Within r2SCAN on HSE06 geometries, Mn on Ga's site next to a vacancy of Ga in wurtzite GaN in P63mc (charge -2, spin 3/2, about Cs symmetry, nucleus: Mn with 4 N at 1.72 to 1.99 Å, part of the defect and with the most spin) (remark: not checked against measurements; may be spin-contaminated) is found to have a manganese-55 quadrupolar coupling constant of 61.9 MHz.
The W_Al defect in 2H-aluminium nitride (charge -1, spin 2, about Cs symmetry, nucleus: N with 3 Al at 1.83 to 1.86 Å and 1 W at 2.16 Å, 2.16 Å from the atom with the most spin, mean of 2 alike) was studied in r2SCAN on HSE06 geometries (remark: sensitive to the k-mesh; in a test radical the isotropic part was over 25% off the all-electron value), where its ¹⁴N Fermi contact hyperfine constant equals 5.49 MHz and its ¹⁴N anisotropic hyperfine constant b (A∥ = a + 2b) equals -0.45 MHz.
monolayer TaOI2 in the NbOI2 structure (in a form with no polar shift, on its own relaxed lattice) was studied in DFT-PBEsol (remark: not checked against measurements; it has no polar well), where its energy difference ΔE (this structure minus the polar one) equals 0.0 meV per 8-atom cell.
Within ωB97M-V/SMD//B3LYP-D4, the fourth transition state in the aqueous cleavage of the Si-N bond of SiF3-NHSi(CH3)3 (a cluster model of SiCN) by water (helped by H3PO4) (3 further explicit waters, etchant at 1 mol/L, associative path; at this point: Si-O breaks and 2 H transfers) is found to have a bond order (Wiberg) of the Si–N linkage to the departing fragment of 0.49, a partial charge on the central Si from IAO population analysis of 1.95 e and an IAO charge q(N) of the leaving atom of -0.92 e.
A gain peak (mostly the C-H stretch of CH bonded to two C and Ru; the lower in wavenumber of 2 such) in the infrared difference spectrum (after less before, reacting groups only, field normal to the surface, 20 cm-1 line width) of the step RuCp2 → Ru(C5H5)* + C5H5* on clean Ru(0001) surface (1.0 nm² cell) was studied in r2SCAN+rVV10 (remark: such values missed their lab check in r2SCAN+rVV10; the product may have lower forms), where its harmonic frequency ω equals 3164 cm-1.
Within r2SCAN+rVV10//rev-vdW-DF2, the reaction H2O* → OH* + H* on Rh(111) precovered with 1.9 (EtCp) per nm² (1.57 nm² cell) (remark: the same calculation in rev-vdW-DF2 missed its lab check on clean surfaces' barriers; the slab's lower magnetic state isn't used) is found to have an activation energy from the adsorbed reactant of 0.71 eV, an activation barrier for the back reaction starting from separately adsorbed products of 0.96 eV and a transition-state energy relative to the gas-phase reactant of 0.20 eV.
Within HISS, O vacancy close to the Si(001)/Si4O5N2 interface (1.3 Å into the Si from interface 2, total charge 0, reaction: Si-Si + H2 → Si-H + H-Si) (remark: one path at one site in one model; not checked against measurements) is found to have an energy barrier from the initial state to the transition state of 1.15 eV, an energy of the transition state relative to the final state of 1.71 eV and a ΔE_rxn of -0.56 eV.
the reaction Al(Me-amd)I* → AlI* + Me-amd* on Al/Cu-terminated θ-CuAl2(101) (Me-amd: N,N'-dimethylacetamidinate) was studied in optB88-vdW//rev-vdW-DF2 (remark: this method puts whole depositions too far uphill), where its ΔE_rxn (species adsorbed separately) equals 0.34 eV.
SiH2I2 on Si-terminated TaSi2(10-12) with 9.2 Cl atoms per nm² preadsorbed (1.53 nm² cell) was studied in rev-vdW-DF2 (remark: the surface itself rearranges; the layer rearranges into a lower form than its reference; it may split as it lands; may include a further rebuilding of the surface; the layer is metastable), where its d_I–Si of the adsorbed species equals 2.46 Å and its longest silicon-hydrogen bond length in the adsorbate equals 1.49 Å.
Within DFT-PBEsol, diffusion of the pair of substitutional Ni and a vacancy on Si sites along the (131) twin boundary in C54 TiSi2 (with a the shortest axis and c the longest) (remark: not checked against measurements) is found to have an E_segr vs the same defect in bulk TiSi2 (<0 = bound) of -2.02 eV.
Fluorine interstitial at the Ga-core 90-degree Shockley partial in cubic gallium(III) antimonide (GaSb) in No. 216 (Burgers vector 1/6⟨112⟩, line along ⟨110⟩, glide plane (111), core structure: glide set, with the double-period reconstruction, one defect per 17.3 Å of line) was studied in DFT (r2SCAN) (remark: this method missed its lab check in Si; depends on the cell, as carriers may sit on the other dislocation), where its defect–dislocation binding energy at EF = EV + 0.07 eV, positive for attraction equals 0.13 eV and its defect–dislocation binding energy at EF = EV + 0.37 eV, positive for attraction equals 0.13 eV.
Within optB88-vdW//rev-vdW-DF2, the reaction Al(CH3CH(CH2)CH3)2* + CuCl* → Al(CH3CH(CH2)CH3)2Cl* + Cu* on Al/Cu-terminated η2-CuAl(001) (axes b < c < a) (remark: this method puts whole depositions too far uphill) is found to have a ΔE_rxn (species adsorbed separately) of -0.10 eV.
Within r2SCAN on r2SCAN+rVV10 geometries, 2H-MoS2 (P63/mmc) doped on the S site to Sb/(Sb + S) = 6.25% (2.3×10²¹ cm⁻³) (bulk layered crystal, periodic array of neutral dopants, at the undoped r2SCAN+rVV10 lattice, no spin-orbit coupling) (remark: not checked against measurements; its carriers are neither clearly free nor bound) is found to have a doping-induced valence band edge shift (aligned at the host cores) of 0.179 eV, a fraction of spectral weight preserved at the valence band edge of 92 %, a Sb share of the VB edge of 4.8 %, an exchange splitting of the valence band maximum (minority minus majority spin) of 0.046 eV, an energy shift of the bottom of the conduction band on doping, with the cores of the host atoms lined up of 0.007 eV and a conduction-band-edge spectral weight after doping of 91 %.
Within transition-state theory on PBEsol with r2SCAN+rVV10's prefactor, a single adatom of W on Ta(110) with one quarter of its top-layer sites taken by Pt (remark: not checked against measurements; the added element's arrangement is assumed) is found to have a hop frequency per pathway in the easiest direction at 25 °C of 2.3e-16 s⁻¹, a hop frequency per pathway in the easiest direction at 100 °C of 1.1e-10 s⁻¹, a hop frequency per pathway in the easiest direction at 250 °C of 0.00033 s⁻¹ and a hop frequency per pathway in the easiest direction at 400 °C of 1.3 s⁻¹.
the aqueous cleavage of the Si-H bond of Si(SiH3)2(OH)-H (a cluster model of silicon) by water (helped by NH3) (3 further explicit waters, etchant at 1 mol/L, an alternative to the lowest path found, associative path) was studied in PBE0-D3(BJ)/SMD//B3LYP-D4 (remark: this method missed its lab check), where its Gibbs free energy of activation ΔG‡ at 25 °C for the greatest climb from the reactants or any previously reached minimum equals 64.3 kJ/mol.
Within DFT (r2SCAN), Mg at the fcc Cu Σ7 (111) twist GB (substituting for Cu, 0.86 solute atoms per nm²) (remark: the solute changed the boundary's structure) is found to have a d_min(Mg-Cu) of 2.40 Å, a Bader charge qB of the Mg impurity of 1.59 e and an additional expansion perpendicular to the boundary plane vs. the clean boundary of 0.03 Å.